Relaxed structures from a DFT study of the etch step (*N)2(*NH)Si(OH) + H2O(g) + H2O(g) → (*N)2Si(OH)2···*NH2 + H2O(g) (H2O adding across the Si-N back bond (to *NH), with a second H2O as the proton's relay) on β-Si3N4(0001) with 6.0 OH and 6.0 NH per nm²

They can include metastable forms, forms that only their symmetry keeps from distorting, and reference structures, such as a clean host or a free molecule. Many lattices were held, and may come from another functional. Learned potentials proposed many of the starting structures, and made any amorphous part.

A slab (40 H, 60 N, 11 O and 45 Si atoms), relaxed in r2SCAN+rVV10 with the first 60 atoms held:
156
Lattice="13.1581 0 0 -6.5791 11.3953 0 0 0 25" pbc="T T F"
H 10.907 0.976 6
H 6.859 1.361 6
H 1.971 1.461 6
H 4.328 4.775 6
H 0.28 5.159 6
H 8.55 5.26 6
H -2.251 8.573 6
H 6.859 8.958 6
H 1.971 9.058 6
H 4.546 1.866 6.36
H -0.657 2.727 6.36
H 9.269 3.005 6.359
H -2.033 5.664 6.36
H 5.922 6.525 6.36
H 2.689 6.803 6.359
H 4.546 9.463 6.36
H -0.657 10.323 6.36
H -3.89 10.602 6.359
N 8.772 0 7.197
Si 10.487 0.212 7.197
Si 7.731 1.379 7.197
Si 1.52 2.207 7.197
N -0.203 2.392 7.197
N 4.609 2.426 7.197
N 8.752 2.779 7.197
N 2.193 3.798 7.197
Si 3.908 4.011 7.197
Si 1.152 5.177 7.197
Si 8.099 6.006 7.197
N -1.97 6.225 7.197
N 6.376 6.191 7.197
N 2.173 6.577 7.197
N -4.386 7.597 7.197
Si -2.672 7.809 7.197
Si 7.731 8.975 7.197
Si 1.52 9.804 7.197
N -0.203 9.989 7.197
N 4.609 10.023 7.197
N -4.406 10.375 7.197
N 4.386 0 8.649
N 10.985 1.02 8.649
N 1.97 1.372 8.649
N 6.783 1.406 8.649
Si 5.059 1.591 8.649
Si -1.152 2.42 8.649
Si 9.251 3.586 8.649
N -2.193 3.799 8.649
N 4.406 4.818 8.649
N 0.203 5.205 8.649
N 8.549 5.171 8.649
Si -1.52 5.389 8.649
Si 5.427 6.218 8.649
Si 2.672 7.384 8.649
N 4.386 7.597 8.649
N -2.173 8.617 8.649
N 1.97 8.969 8.649
N 6.782 9.003 8.649
Si 5.059 9.188 8.649
Si -1.152 10.017 8.649
Si -3.908 11.183 8.649
Si 10.489 0.199 10.096
Si 7.739 1.39 10.094
Si 1.514 2.214 10.096
N -0.217 2.389 10.101
N 4.618 2.415 10.095
N 8.767 2.788 10.097
N 2.193 3.806 10.111
Si 3.913 4.001 10.095
Si 1.158 5.192 10.099
Si 8.085 6.009 10.096
N -1.967 6.203 10.101
N 6.359 6.196 10.098
N 2.183 6.593 10.1
N -4.384 7.595 10.117
Si -2.664 7.794 10.101
Si 7.739 8.982 10.097
Si 1.499 9.804 10.097
N -0.224 9.993 10.102
N 4.615 10.008 10.101
N -4.397 10.385 10.098
N 2.191 11.393 10.122
N 1.993 1.397 11.535
N 6.796 1.428 11.543
N 4.418 4.799 11.543
N 8.523 5.172 11.546
N 1.939 8.972 11.55
N 6.793 8.988 11.541
N 10.981 1.002 11.554
Si 5.073 1.59 11.557
Si -1.148 2.4 11.571
Si 9.248 3.605 11.555
N 0.215 5.226 11.55
Si -1.506 5.384 11.569
Si 5.416 6.208 11.56
Si 2.659 7.4 11.565
N -2.165 8.59 11.553
Si 5.082 9.178 11.559
Si -1.176 10.003 11.565
Si -3.916 11.2 11.559
N 4.387 0.004 11.65
N 10.968 3.79 11.669
N 4.379 7.598 11.667
N -0.132 2.363 12.942
N -4.446 10.339 12.922
Si 10.456 0.213 12.989
Si 7.721 1.358 13.004
Si 1.564 2.202 13.003
N 4.587 2.453 12.969
N 8.751 2.731 12.957
Si 3.897 4.026 13.008
Si 1.148 5.146 13.011
Si 8.116 6.017 13.012
N -2.014 6.245 12.97
N 6.411 6.215 12.968
N 2.165 6.535 12.973
Si -2.692 7.831 13.031
Si 7.735 8.962 13.012
Si 1.519 9.806 13.012
N -0.177 10.013 12.97
N 4.57 10.042 12.972
N 2.2 3.805 13.119
N 8.768 7.595 13.147
N 2.181 11.388 13.143
H 4.095 1.831 13.615
H 9.527 2.666 13.614
H -2.474 5.624 13.638
H 2.943 6.428 13.627
H 6.112 6.936 13.627
H 4.081 9.415 13.615
H -0.494 10.713 13.643
H -0.565 2.774 13.762
H -4.066 10.692 13.795
H 6.018 1.956 14.234
H 8.417 4.228 14.227
H 5.263 5.212 14.236
H 1.885 8.032 14.236
H 6.007 9.562 14.192
O 10.911 1.096 14.323
O 6.76 1.33 14.323
O 2.156 1.377 14.285
O 4.345 4.899 14.313
O 0.2 5.105 14.349
O 8.629 5.173 14.315
H -0.538 5.736 14.293
O 6.753 8.948 14.321
H -1.302 8.964 14.278
O 2.06 8.986 14.318
O -2.215 8.646 14.354
H 10.339 0.906 15.078
H 1.997 1.925 15.108
H 12.453 0.711 15.362
H 0.913 3.686 15.92
H -6.175 11.336 16.093
O -0.275 0.612 16.228
O 1.315 2.885 16.284
H 0.592 2.251 16.462

A slab (40 H, 60 N, 11 O and 45 Si atoms), relaxed in r2SCAN+rVV10 with the first 60 atoms held:
156
Lattice="13.1581 0 0 -6.5791 11.3953 0 0 0 25" pbc="T T F"
H 10.907 0.976 6
H 6.859 1.361 6
H 1.971 1.461 6
H 4.328 4.775 6
H 0.28 5.159 6
H 8.55 5.26 6
H -2.251 8.573 6
H 6.859 8.958 6
H 1.971 9.058 6
H 4.546 1.866 6.36
H -0.657 2.727 6.36
H 9.269 3.005 6.359
H -2.033 5.664 6.36
H 5.922 6.525 6.36
H 2.689 6.803 6.359
H 4.546 9.463 6.36
H -0.657 10.323 6.36
H -3.89 10.602 6.359
N 8.772 0 7.197
Si 10.487 0.212 7.197
Si 7.731 1.379 7.197
Si 1.52 2.207 7.197
N -0.203 2.392 7.197
N 4.609 2.426 7.197
N 8.752 2.779 7.197
N 2.193 3.798 7.197
Si 3.908 4.011 7.197
Si 1.152 5.177 7.197
Si 8.099 6.006 7.197
N -1.97 6.225 7.197
N 6.376 6.191 7.197
N 2.173 6.577 7.197
N -4.386 7.597 7.197
Si -2.672 7.809 7.197
Si 7.731 8.975 7.197
Si 1.52 9.804 7.197
N -0.203 9.989 7.197
N 4.609 10.023 7.197
N -4.406 10.375 7.197
N 4.386 0 8.649
N 10.985 1.02 8.649
N 1.97 1.372 8.649
N 6.783 1.406 8.649
Si 5.059 1.591 8.649
Si -1.152 2.42 8.649
Si 9.251 3.586 8.649
N -2.193 3.799 8.649
N 4.406 4.818 8.649
N 0.203 5.205 8.649
N 8.549 5.171 8.649
Si -1.52 5.389 8.649
Si 5.427 6.218 8.649
Si 2.672 7.384 8.649
N 4.386 7.597 8.649
N -2.173 8.617 8.649
N 1.97 8.969 8.649
N 6.782 9.003 8.649
Si 5.059 9.188 8.649
Si -1.152 10.017 8.649
Si -3.908 11.183 8.649
Si 10.485 0.183 10.09
Si 7.74 1.381 10.093
N -0.215 2.393 10.092
N 4.621 2.415 10.093
N 8.771 2.781 10.095
N 2.195 3.792 10.121
Si 3.91 3.996 10.091
Si 1.165 5.176 10.094
Si 8.087 6.015 10.094
N -1.962 6.208 10.099
N 6.364 6.191 10.092
N 2.175 6.588 10.095
N -4.38 7.601 10.117
Si -2.662 7.8 10.101
Si 7.746 8.998 10.096
Si 1.491 9.8 10.098
N -0.23 9.998 10.104
N 4.614 10.002 10.094
N -4.406 10.412 10.111
N 2.191 11.386 10.118
Si 1.524 2.189 10.161
N 6.81 1.417 11.543
Si -1.208 2.391 11.482
Si 9.238 3.603 11.549
N 4.406 4.81 11.528
N 8.519 5.166 11.543
Si 5.416 6.202 11.548
Si 2.664 7.405 11.55
N 1.929 8.968 11.549
N 6.789 8.973 11.53
Si 5.081 9.159 11.541
N 10.986 0.973 11.559
Si 5.085 1.597 11.556
N 10.964 3.794 11.64
N 0.222 5.193 11.554
Si -1.498 5.388 11.556
N 4.381 7.585 11.637
N -2.16 8.587 11.554
Si -1.19 10.018 11.566
Si -3.949 11.239 11.601
N 4.372 0.02 11.659
N 1.913 1.415 11.663
N 4.544 9.994 12.936
N -4.434 10.265 12.912
Si 10.461 0.164 13.017
Si 7.733 1.352 13.01
N -0.24 2.363 12.967
N 4.654 2.496 12.954
N 8.774 2.717 12.951
Si 3.907 4.033 12.991
Si 1.176 5.171 13.011
Si 8.105 5.994 13.014
N -2.016 6.235 12.962
N 6.403 6.201 12.962
N 2.191 6.544 12.961
Si -2.701 7.822 13.021
Si 7.721 8.919 12.998
Si 1.515 9.802 13.018
N -0.184 10.023 12.97
N 8.765 7.561 13.147
N 2.21 3.815 13.155
N 2.185 11.384 13.156
Si 1.577 2.214 13.352
H -0.511 3.19 13.516
H -0.673 1.614 13.554
H 4.152 1.859 13.586
H -2.477 5.605 13.621
H 2.974 6.439 13.609
H 6.107 6.927 13.618
H 4.116 9.367 13.616
H -0.493 10.729 13.64
H 9.502 2.755 13.661
H -3.917 10.489 13.753
O 2.653 1.164 14.12
H -0.578 5.79 14.144
H 6.017 1.977 14.18
H 5.262 5.215 14.235
H 1.86 8.014 14.222
H -1.313 8.98 14.246
O 11.156 0.821 14.334
O 6.761 1.357 14.32
H 8.362 4.217 14.269
O 4.342 4.908 14.308
O 0.169 5.177 14.297
O 8.61 5.153 14.325
O -2.218 8.64 14.343
O 6.738 8.869 14.307
O 2.03 8.968 14.324
H 6.047 9.548 14.271
H 10.919 1.605 14.874
H 2.389 1.115 15.046
O 0.865 2.474 15.037
O -1.779 3.148 15.426
H -0.796 3.018 15.474
H 1.433 3.083 15.52
H -2.016 3.794 16.097

A slab (40 H, 60 N, 11 O and 45 Si atoms), relaxed in r2SCAN+rVV10 with the first 60 atoms held:
156
Lattice="13.1581 0 0 -6.5791 11.3953 0 0 0 25" pbc="T T F"
H 10.907 0.976 6
H 6.859 1.361 6
H 1.971 1.461 6
H 4.328 4.775 6
H 0.28 5.159 6
H 8.55 5.26 6
H -2.251 8.573 6
H 6.859 8.958 6
H 1.971 9.058 6
H 4.546 1.866 6.36
H -0.657 2.727 6.36
H 9.269 3.005 6.359
H -2.033 5.664 6.36
H 5.922 6.525 6.36
H 2.689 6.803 6.359
H 4.546 9.463 6.36
H -0.657 10.323 6.36
H -3.89 10.602 6.359
N 8.772 0 7.197
Si 10.487 0.212 7.197
Si 7.731 1.379 7.197
Si 1.52 2.207 7.197
N -0.203 2.392 7.197
N 4.609 2.426 7.197
N 8.752 2.779 7.197
N 2.193 3.798 7.197
Si 3.908 4.011 7.197
Si 1.152 5.177 7.197
Si 8.099 6.006 7.197
N -1.97 6.225 7.197
N 6.376 6.191 7.197
N 2.173 6.577 7.197
N -4.386 7.597 7.197
Si -2.672 7.809 7.197
Si 7.731 8.975 7.197
Si 1.52 9.804 7.197
N -0.203 9.989 7.197
N 4.609 10.023 7.197
N -4.406 10.375 7.197
N 4.386 0 8.649
N 10.985 1.02 8.649
N 1.97 1.372 8.649
N 6.783 1.406 8.649
Si 5.059 1.591 8.649
Si -1.152 2.42 8.649
Si 9.251 3.586 8.649
N -2.193 3.799 8.649
N 4.406 4.818 8.649
N 0.203 5.205 8.649
N 8.549 5.171 8.649
Si -1.52 5.389 8.649
Si 5.427 6.218 8.649
Si 2.672 7.384 8.649
N 4.386 7.597 8.649
N -2.173 8.617 8.649
N 1.97 8.969 8.649
N 6.782 9.003 8.649
Si 5.059 9.188 8.649
Si -1.152 10.017 8.649
Si -3.908 11.183 8.649
Si 10.485 0.199 10.096
Si 7.74 1.39 10.095
Si 1.51 2.212 10.097
N -0.217 2.39 10.101
N 4.611 2.411 10.096
N 8.763 2.791 10.097
N 2.194 3.804 10.117
Si 3.914 3.999 10.093
Si 1.161 5.194 10.096
Si 8.087 6.006 10.097
N -1.965 6.204 10.101
N 6.361 6.196 10.098
N 2.19 6.591 10.101
N -4.381 7.593 10.112
Si -2.663 7.793 10.099
Si 7.74 8.979 10.099
Si 1.499 9.806 10.097
N -0.225 9.995 10.1
N 4.62 10.011 10.101
N -4.4 10.389 10.102
N 2.186 11.392 10.11
N 10.954 1.013 11.542
N 1.981 1.391 11.55
N 6.795 1.434 11.543
N 4.428 4.8 11.543
N 0.216 5.232 11.548
N 8.515 5.167 11.549
N 1.937 8.973 11.547
N 6.804 8.985 11.547
Si 5.077 1.579 11.551
Si -1.172 2.393 11.559
Si 9.245 3.6 11.56
Si -1.506 5.382 11.567
Si 5.421 6.219 11.561
Si 2.671 7.415 11.559
N -2.16 8.586 11.551
Si 5.089 9.198 11.57
Si -1.167 9.998 11.567
Si -3.921 11.194 11.57
N 10.964 3.795 11.66
N 4.389 7.606 11.664
N -2.197 11.392 11.664
N -0.149 2.383 12.928
N 4.586 10.081 12.942
Si 10.462 0.23 13.015
Si 7.726 1.359 13.01
Si 1.534 2.227 12.99
N 4.572 2.444 12.96
N 8.757 2.733 12.971
Si 3.895 4.019 12.985
Si 1.155 5.162 12.995
Si 8.113 6.011 13.015
N -1.999 6.238 12.98
N 6.402 6.211 12.983
N 2.178 6.538 12.961
Si -2.688 7.818 13.021
Si 7.731 8.951 13.02
Si 1.54 9.816 13.015
N -0.168 10.015 12.969
N -4.451 10.345 12.955
N 8.758 0.004 13.121
N 2.202 3.811 13.101
N 8.776 7.584 13.121
H 4.105 1.811 13.609
H 9.528 2.643 13.634
H -2.473 5.616 13.637
H 2.945 6.462 13.629
H 6.103 6.936 13.637
H -0.474 10.729 13.632
H -0.602 2.768 13.75
H 4.399 9.483 13.742
H -3.837 10.473 13.755
H 6.008 1.973 14.2
H 8.455 4.219 14.213
H 1.847 8.041 14.244
H -1.312 8.996 14.237
O 10.876 1.103 14.329
O 6.737 1.337 14.311
O 4.331 4.846 14.341
H 5.243 5.186 14.273
O 8.631 5.171 14.318
H -0.503 5.728 14.334
O -2.222 8.667 14.333
O 6.774 8.87 14.338
O 2.039 8.989 14.331
O 2.031 1.467 14.378
O 0.249 5.112 14.366
H 6.547 9.735 14.732
H 11.708 0.822 14.764
H 0.785 0.471 15.056
H 2.168 2.16 15.086
O -0.014 0.028 15.436
H 1.511 4.076 15.812
H 3.029 4.001 15.87
O 2.234 3.513 16.133
H 0.102 0.047 16.391

A slab (40 H, 60 N, 11 O and 45 Si atoms), relaxed in r2SCAN+rVV10 with the first 60 atoms held:
156
Lattice="13.1581 0 0 -6.5791 11.3953 0 0 0 25" pbc="T T F"
H 10.907 0.976 6
H 6.859 1.361 6
H 1.971 1.461 6
H 4.328 4.775 6
H 0.28 5.159 6
H 8.55 5.26 6
H -2.251 8.573 6
H 6.859 8.958 6
H 1.971 9.058 6
H 4.546 1.866 6.36
H -0.657 2.727 6.36
H 9.269 3.005 6.359
H -2.033 5.664 6.36
H 5.922 6.525 6.36
H 2.689 6.803 6.359
H 4.546 9.463 6.36
H -0.657 10.323 6.36
H -3.89 10.602 6.359
N 8.772 0 7.197
Si 10.487 0.212 7.197
Si 7.731 1.379 7.197
Si 1.52 2.207 7.197
N -0.203 2.392 7.197
N 4.609 2.426 7.197
N 8.752 2.779 7.197
N 2.193 3.798 7.197
Si 3.908 4.011 7.197
Si 1.152 5.177 7.197
Si 8.099 6.006 7.197
N -1.97 6.225 7.197
N 6.376 6.191 7.197
N 2.173 6.577 7.197
N -4.386 7.597 7.197
Si -2.672 7.809 7.197
Si 7.731 8.975 7.197
Si 1.52 9.804 7.197
N -0.203 9.989 7.197
N 4.609 10.023 7.197
N -4.406 10.375 7.197
N 4.386 0 8.649
N 10.985 1.02 8.649
N 1.97 1.372 8.649
N 6.783 1.406 8.649
Si 5.059 1.591 8.649
Si -1.152 2.42 8.649
Si 9.251 3.586 8.649
N -2.193 3.799 8.649
N 4.406 4.818 8.649
N 0.203 5.205 8.649
N 8.549 5.171 8.649
Si -1.52 5.389 8.649
Si 5.427 6.218 8.649
Si 2.672 7.384 8.649
N 4.386 7.597 8.649
N -2.173 8.617 8.649
N 1.97 8.969 8.649
N 6.782 9.003 8.649
Si 5.059 9.188 8.649
Si -1.152 10.017 8.649
Si -3.908 11.183 8.649
Si 10.487 0.199 10.098
Si 7.74 1.39 10.095
Si 1.511 2.214 10.094
N -0.217 2.39 10.101
N 4.615 2.412 10.097
N 8.766 2.789 10.098
N 2.194 3.805 10.119
Si 3.915 3.999 10.096
Si 1.16 5.193 10.096
Si 8.086 6.007 10.098
N -1.967 6.202 10.101
N 6.359 6.196 10.099
N 2.188 6.59 10.099
N -4.384 7.595 10.121
Si -2.663 7.793 10.1
Si 7.741 8.986 10.098
Si 1.501 9.806 10.096
N -0.224 9.992 10.101
N 4.615 10.007 10.102
N -4.397 10.39 10.099
N 2.189 11.393 10.111
N 1.985 1.397 11.536
N 6.797 1.432 11.544
N 4.421 4.797 11.547
N 0.218 5.23 11.549
N 8.523 5.168 11.549
N 1.939 8.97 11.546
N 6.798 9.007 11.546
N 10.977 0.996 11.55
Si 5.077 1.585 11.557
Si -1.158 2.387 11.568
Si 9.25 3.598 11.562
Si -1.506 5.377 11.564
Si 5.417 6.21 11.561
Si 2.667 7.405 11.56
N -2.158 8.584 11.553
Si 5.083 9.19 11.567
Si -1.17 10 11.565
Si -3.916 11.203 11.563
N 4.387 0 11.658
N -2.187 3.787 11.664
N 4.386 7.603 11.666
N -0.134 2.372 12.939
N -4.425 10.328 12.937
Si 10.468 0.228 13.024
Si 7.731 1.355 13.008
Si 1.554 2.216 12.999
N 4.569 2.445 12.965
N 8.761 2.728 12.969
Si 3.9 4.025 13.011
Si 1.154 5.157 13.004
Si 8.115 6.009 13.015
N -2.013 6.233 12.975
N 6.41 6.217 12.971
N 2.182 6.531 12.964
Si -2.689 7.82 13.024
Si 7.737 8.954 13.012
Si 1.53 9.814 13.008
N -0.173 10.014 12.972
N 4.579 10.049 12.983
N 2.202 3.808 13.144
N 8.772 7.588 13.147
N 2.185 11.39 13.113
H 4.12 1.818 13.633
H 9.531 2.637 13.634
H -2.507 5.612 13.62
H 2.957 6.435 13.623
H 6.117 6.947 13.624
H 4.097 9.423 13.63
H -0.475 10.732 13.632
H -3.792 10.435 13.725
H -0.58 2.775 13.756
H 6.025 1.964 14.23
H 8.453 4.216 14.219
H 5.27 5.213 14.234
H -0.585 5.763 14.195
H 1.876 8.033 14.231
H -1.305 8.993 14.24
H 6.032 9.565 14.216
O 10.853 1.118 14.326
O 6.749 1.32 14.313
O 2.131 1.434 14.322
O 4.357 4.886 14.323
O 0.179 5.166 14.328
O 8.635 5.168 14.316
O -2.216 8.664 14.334
O 6.751 8.916 14.318
O 2.063 8.984 14.312
H 1.514 0.799 14.727
H 11.682 0.938 14.828
O -0.088 0.742 15.799
H 0.461 3.976 15.757
H 1.656 3.034 15.875
H 0.13 1.67 16.091
O 0.784 3.205 16.259
H 12.94 0.219 16.597

A slab (40 H, 60 N, 11 O and 45 Si atoms), relaxed in r2SCAN+rVV10 with the first 60 atoms held:
156
Lattice="13.1581 0 0 -6.5791 11.3953 0 0 0 25" pbc="T T F"
H 10.907 0.976 6
H 6.859 1.361 6
H 1.971 1.461 6
H 4.328 4.775 6
H 0.28 5.159 6
H 8.55 5.26 6
H -2.251 8.573 6
H 6.859 8.958 6
H 1.971 9.058 6
H 4.546 1.866 6.36
H -0.657 2.727 6.36
H 9.269 3.005 6.359
H -2.033 5.664 6.36
H 5.922 6.525 6.36
H 2.689 6.803 6.359
H 4.546 9.463 6.36
H -0.657 10.323 6.36
H -3.89 10.602 6.359
N 8.772 0 7.197
Si 10.487 0.212 7.197
Si 7.731 1.379 7.197
Si 1.52 2.207 7.197
N -0.203 2.392 7.197
N 4.609 2.426 7.197
N 8.752 2.779 7.197
N 2.193 3.798 7.197
Si 3.908 4.011 7.197
Si 1.152 5.177 7.197
Si 8.099 6.006 7.197
N -1.97 6.225 7.197
N 6.376 6.191 7.197
N 2.173 6.577 7.197
N -4.386 7.597 7.197
Si -2.672 7.809 7.197
Si 7.731 8.975 7.197
Si 1.52 9.804 7.197
N -0.203 9.989 7.197
N 4.609 10.023 7.197
N -4.406 10.375 7.197
N 4.386 0 8.649
N 10.985 1.02 8.649
N 1.97 1.372 8.649
N 6.783 1.406 8.649
Si 5.059 1.591 8.649
Si -1.152 2.42 8.649
Si 9.251 3.586 8.649
N -2.193 3.799 8.649
N 4.406 4.818 8.649
N 0.203 5.205 8.649
N 8.549 5.171 8.649
Si -1.52 5.389 8.649
Si 5.427 6.218 8.649
Si 2.672 7.384 8.649
N 4.386 7.597 8.649
N -2.173 8.617 8.649
N 1.97 8.969 8.649
N 6.782 9.003 8.649
Si 5.059 9.188 8.649
Si -1.152 10.017 8.649
Si -3.908 11.183 8.649
Si 10.485 0.201 10.097
Si 7.739 1.389 10.095
Si 1.505 2.21 10.096
N -0.221 2.392 10.102
N 4.612 2.411 10.097
N 8.759 2.792 10.096
N 2.192 3.801 10.126
Si 3.913 3.999 10.099
Si 1.161 5.193 10.1
Si 8.083 6.006 10.096
N -1.963 6.205 10.101
N 6.358 6.195 10.1
N 2.192 6.589 10.098
N -4.383 7.594 10.115
Si -2.664 7.792 10.095
Si 7.741 8.982 10.1
Si 1.504 9.804 10.097
N -0.221 9.992 10.097
N 4.622 10.013 10.101
N -4.391 10.384 10.098
N 2.186 11.392 10.108
N 10.949 1.015 11.543
N 1.972 1.383 11.541
N 6.794 1.437 11.544
N 8.516 5.172 11.549
N -2.158 8.587 11.547
N 1.938 8.967 11.545
Si 5.077 1.589 11.558
Si -1.172 2.394 11.567
Si 9.242 3.601 11.559
N 4.419 4.794 11.553
N 0.221 5.231 11.555
Si -1.5 5.374 11.561
Si 5.413 6.212 11.563
Si 2.676 7.408 11.559
N 6.811 9.02 11.559
Si 5.088 9.203 11.573
Si -1.158 9.998 11.561
Si -3.903 11.203 11.55
N 10.959 3.796 11.653
N 4.395 7.609 11.659
N -2.185 11.392 11.656
N -0.157 2.387 12.929
N 4.584 10.083 12.947
Si 10.453 0.229 13.014
Si 7.723 1.36 13.01
Si 1.523 2.217 13.002
N 4.559 2.442 12.965
N 8.754 2.736 12.973
Si 3.889 4.021 13.02
Si 1.157 5.16 13.017
Si 8.115 6.022 13.009
N -2.005 6.23 12.977
N 6.412 6.233 12.972
N 2.202 6.52 12.953
Si -2.681 7.81 13.009
Si 7.738 8.967 13.026
Si 1.542 9.808 13.014
N -0.169 10.008 12.97
N -4.375 10.342 12.981
N 8.75 -0.001 13.112
N -4.377 7.598 13.122
N 2.189 3.794 13.175
H 4.1 1.818 13.63
H 9.532 2.634 13.626
H -2.505 5.609 13.616
H 2.964 6.447 13.627
H 6.094 6.935 13.641
H -3.566 10.179 13.587
H -0.463 10.737 13.622
H 4.391 9.485 13.745
H -0.604 2.635 13.812
H 1.992 0.364 14.019
H -0.58 5.829 14.147
H 6.016 1.97 14.235
H 8.459 4.229 14.199
H 5.279 5.195 14.235
H -1.308 9.014 14.209
O 10.838 1.109 14.329
O 2.007 1.317 14.294
O 6.74 1.325 14.315
O 4.363 4.881 14.325
O 0.188 5.25 14.337
O 8.64 5.181 14.31
H 1.858 8.034 14.256
O -2.222 8.687 14.309
O 2.044 8.984 14.328
O 6.797 8.923 14.353
H 11.667 0.861 14.792
H 6.583 9.78 14.768
H 0.582 0.739 15.373
H -0.223 3.913 15.52
O 13.045 0.083 15.588
O -0.531 3.042 15.833
H -1.427 3.19 16.15
H 12.913 0.158 16.539

A slab (40 H, 60 N, 11 O and 45 Si atoms), relaxed in r2SCAN+rVV10 with the first 60 atoms held:
156
Lattice="13.1581 0 0 -6.5791 11.3953 0 0 0 25" pbc="T T F"
H 10.907 0.976 6
H 6.859 1.361 6
H 1.971 1.461 6
H 4.328 4.775 6
H 0.28 5.159 6
H 8.55 5.26 6
H -2.251 8.573 6
H 6.859 8.958 6
H 1.971 9.058 6
H 4.546 1.866 6.36
H -0.657 2.727 6.36
H 9.269 3.005 6.359
H -2.033 5.664 6.36
H 5.922 6.525 6.36
H 2.689 6.803 6.359
H 4.546 9.463 6.36
H -0.657 10.323 6.36
H -3.89 10.602 6.359
N 8.772 0 7.197
Si 10.487 0.212 7.197
Si 7.731 1.379 7.197
Si 1.52 2.207 7.197
N -0.203 2.392 7.197
N 4.609 2.426 7.197
N 8.752 2.779 7.197
N 2.193 3.798 7.197
Si 3.908 4.011 7.197
Si 1.152 5.177 7.197
Si 8.099 6.006 7.197
N -1.97 6.225 7.197
N 6.376 6.191 7.197
N 2.173 6.577 7.197
N -4.386 7.597 7.197
Si -2.672 7.809 7.197
Si 7.731 8.975 7.197
Si 1.52 9.804 7.197
N -0.203 9.989 7.197
N 4.609 10.023 7.197
N -4.406 10.375 7.197
N 4.386 0 8.649
N 10.985 1.02 8.649
N 1.97 1.372 8.649
N 6.783 1.406 8.649
Si 5.059 1.591 8.649
Si -1.152 2.42 8.649
Si 9.251 3.586 8.649
N -2.193 3.799 8.649
N 4.406 4.818 8.649
N 0.203 5.205 8.649
N 8.549 5.171 8.649
Si -1.52 5.389 8.649
Si 5.427 6.218 8.649
Si 2.672 7.384 8.649
N 4.386 7.597 8.649
N -2.173 8.617 8.649
N 1.97 8.969 8.649
N 6.782 9.003 8.649
Si 5.059 9.188 8.649
Si -1.152 10.017 8.649
Si -3.908 11.183 8.649
Si 10.489 0.2 10.098
Si 7.739 1.388 10.094
Si 1.516 2.212 10.101
N -0.215 2.391 10.102
N 4.619 2.416 10.094
N 8.763 2.787 10.095
N 2.194 3.807 10.116
Si 3.913 3.999 10.094
Si 1.159 5.192 10.097
Si 8.085 6.008 10.096
N -1.969 6.203 10.099
N 6.358 6.193 10.099
N 2.184 6.592 10.099
N -4.384 7.594 10.116
Si -2.665 7.794 10.101
Si 7.74 8.983 10.096
Si 1.499 9.804 10.097
N -0.225 9.991 10.102
N 4.616 10.009 10.101
N -4.398 10.388 10.101
N 2.19 11.392 10.121
N 2 1.407 11.544
N 6.797 1.426 11.544
N 4.42 4.797 11.546
N 0.212 5.228 11.546
N 8.517 5.169 11.547
N 1.938 8.971 11.55
N 6.794 8.98 11.539
N 4.385 0 11.648
N 10.974 1.004 11.556
Si 5.074 1.582 11.551
Si -1.15 2.398 11.57
Si 9.245 3.601 11.554
Si -1.511 5.377 11.561
Si 5.416 6.21 11.561
Si 2.663 7.403 11.561
N -2.165 8.586 11.555
Si 5.085 9.181 11.56
Si -1.176 10 11.566
Si -3.921 11.205 11.566
N 10.963 3.787 11.656
N 4.382 7.599 11.664
N -0.135 2.363 12.936
N -4.458 10.343 12.929
Si 10.462 0.215 12.999
Si 7.723 1.356 13.007
Si 1.552 2.199 13.026
N 4.578 2.442 12.963
N 8.753 2.73 12.961
Si 3.891 4.014 12.998
Si 1.146 5.149 13.003
Si 8.11 6.013 13.013
N -2.022 6.232 12.969
N 6.401 6.209 12.979
N 2.177 6.527 12.962
Si -2.695 7.826 13.03
Si 7.733 8.96 13.011
Si 1.522 9.807 13.013
N -0.176 10.012 12.97
N 4.568 10.042 12.967
N 2.195 3.807 13.143
N 8.765 7.589 13.14
N 2.184 11.387 13.149
H 4.089 1.805 13.595
H 9.538 2.641 13.606
H -2.518 5.61 13.611
H 2.95 6.435 13.623
H 6.116 6.953 13.62
H 4.104 9.41 13.621
H -0.493 10.714 13.641
H -0.628 2.485 13.813
H -4.147 10.742 13.81
H -0.615 5.78 14.132
H 6.008 1.948 14.226
H 8.44 4.215 14.201
H 5.28 5.203 14.207
H 1.871 8.029 14.24
O 10.936 1.121 14.3
O 6.754 1.329 14.321
O 2.109 1.371 14.311
O 4.374 4.854 14.327
O 0.158 5.201 14.314
O 8.628 5.165 14.311
O 6.751 8.908 14.317
H -1.297 8.963 14.262
O 2.056 8.981 14.32
H 6.059 9.588 14.26
O -2.203 8.628 14.354
H 10.494 0.872 15.118
H 2.455 1.941 15.065
H 3.696 3.585 15.812
H 0.635 4.801 15.985
O 3.115 2.908 16.191
H 2.357 3.431 16.539
O 1.05 4.537 16.83
H 0.336 4.415 17.46
